DFT (r2SCAN) run on B1 Ir6 Zr2 in Fm-3m finished: bulk modulus = 292 GPa